r2SCAN gives a configurationally random alloy of Y₀.₂₅Sn₀.₇₅MgCu₄ (F4̄3m, No. 216) an average nearest-neighbor distance d(Y–Mg) of 3.14 Å, an average nearest-neighbor distance d(Y–Cu) of 2.94 Å, an average nearest-neighbor distance d(Sn–Mg) of 3.02 Å and an average nearest-neighbor distance d(Sn–Cu) of 2.92 Å.